compound	case	theory	remark	Al 2p3/2 chemical shift referenced to the substrate's own Al 2p3/2 line [eV]
bare α-Al2O3(0001)	surface Al atom (bonded to 3 O, and to N of the adsorbate; 0.5 Å above the adsorbate-free surface's top heavy atom) beside the adsorbed product of the step SiMe3(NMe2) → SiMe3* + NMe2*, coverage 0.73 per nm²	PBEsol ΔSCF on r2SCAN+rVV10 geometries	its lab check passed, but had no case like this; the product may have lower forms	-1.43